{"formula": "InAuGd", "sg": "P-62m", "xc": "r²SCAN", "largest atomic moment [μB]": 7.13, "magnetisation [T]": 0.00, "size of the spin polarisation at Fermi level [%]": 0.00, "lead of parallel spins over the best other order [meV per magnetic atom]": -6}